- trigonal Ir<sub>2</sub>Fe(11-20) (space group P-3m1), 5.3 Å thick: r²SCAN density of states within about 0.2 eV of the Fermi level 1.135 states/eV per atom, spin polarisation near the Fermi level 11.72 %, largest spin moment on one atom 3.368 μB
- Sb3Te2 (space group R-3m), (11-20) surface, 10.5 Å film: HSE density of states within about 0.2 eV of the Fermi level 0.292 states/eV per atom
- SrRuSi2 (space group P21/m), (100) surface, 9.0 Å film: GGA-PBEsol density of states within about 0.2 eV of the Fermi level 0.425 states/eV per atom
- monoclinic Sc<sub>3</sub>AsTe(010) (space group P2<sub>1</sub>/m), 3.9 Å thick: r²SCAN density of states within about 0.2 eV of the Fermi level 0.975 states/eV per atom
- beta-SnLi(001) (space group I4<sub>1</sub>/amd), 17.1 Å thick: HSE density of states within about 0.2 eV of the Fermi level 0.334 states/eV per atom
- tetragonal Al<sub>4</sub>CoGd<sub>2</sub>Ge<sub>2</sub>(100) (space group I4/mmm), 4.1 Å thick: HSE density of states within about 0.2 eV of the Fermi level 0.403 states/eV per atom, spin polarisation near the Fermi level -3.52 %, largest spin moment on one atom 7.263 μB
- hexagonal RuMgAs(10-10) (space group P-62m), 11.6 Å thick: GGA-PBEsol density of states within about 0.2 eV of the Fermi level 0.592 states/eV per atom
- YAl, (001) film, about 11 Å thick, with In for the outermost Al: r²SCAN density of states within about 0.2 eV of the Fermi level 0.755 states/eV per atom
- tetragonal ZnCo<sub>2</sub>Si(110) (space group P4/mmm), 11.4 Å thick: HSE density of states within about 0.2 eV of the Fermi level 0.306 states/eV per atom
- VCr2Pt8 (space group Immm), (001) surface, 5.8 Å film: r²SCAN density of states within about 0.2 eV of the Fermi level 0.738 states/eV per atom, spin polarisation near the Fermi level 48.39 %, largest spin moment on one atom 3.398 μB
- monoclinic AlAg(100) (space group C2/m), 8.2 Å thick: HSEsol (remark: doubtful) density of states within about 0.2 eV of the Fermi level 0.264 states/eV per atom
- BaCuSi (space group P-6m2), (11-20) surface, 6.2 Å film: r²SCAN+SOC density of states within about 0.2 eV of the Fermi level 0.654 states/eV per atom
- rhombohedral ZnCa(11-20) (space group R-3m), 6.5 Å thick: HSE density of states within about 0.2 eV of the Fermi level 0.679 states/eV per atom
- rhombohedral Mo<sub>2</sub>TaTi<sub>2</sub>(0001) (space group R-3m), 4.6 Å thick: GGA-PBEsol density of states within about 0.2 eV of the Fermi level 0.985 states/eV per atom
- VIr8 (space group I4/mmm): HSEsol density of states within about 0.2 eV of the Fermi level 0.671 states/eV per atom
- BaSrPtSi (space group R3m), (11-20) surface, 10.7 Å film: HSE density of states within about 0.2 eV of the Fermi level 0.623 states/eV per atom
- alpha-titanium(III) chloride (space group R-3), 2D sheet, thickness of 2 layers: rev-vdW-DF2 density of states within about 0.2 eV of the Fermi level 0.688 states/eV per atom, spin polarisation near the Fermi level 99.91 %, largest spin moment on one atom 0.835 μB
- Ti₂WMoC₄ (space group R3m, #160), (11-20) surface plane, 6.1-Å-thick slab: r²SCAN density of states within about 0.2 eV of the Fermi level 0.382 states/eV per atom
- monoclinic Pd<sub>2</sub>AsSe(001) (space group P2<sub>1</sub>/c), 5.7 Å thick: r²SCAN+rVV10 (remark: doubtful: the average over energy may be far from the value at the Fermi level itself, and can even change the other way) density of states within about 0.2 eV of the Fermi level 0.520 states/eV per atom
- tetragonal Mn<sub>5</sub>WTa<sub>4</sub>(101) (space group P4/mmm), 11.8 Å thick: HSE12 density of states within about 0.2 eV of the Fermi level 0.252 states/eV per atom
- tetragonal AgPtSc(001) (space group P4/nmm), 8.7 Å thick: GGA-PBEsol density of states within about 0.2 eV of the Fermi level 0.625 states/eV per atom
- Sn4BiTe5 (space group I4/m), (110) surface, 21.1 Å film: BEEF-vdW (remark: doubtful) density of states within about 0.2 eV of the Fermi level 0.469 states/eV per atom
- tetragonal Ru<sub>3</sub>NbGe<sub>2</sub>(110) (space group P4/mmm), 10.6 Å thick: r²SCAN+D3(BJ)+SOC density of states within about 0.2 eV of the Fermi level 0.401 states/eV per atom
- hexagonal AlNiSc (space group P-62m): OFR2 (remark: doubtful) density of states within about 0.2 eV of the Fermi level 0.734 states/eV per atom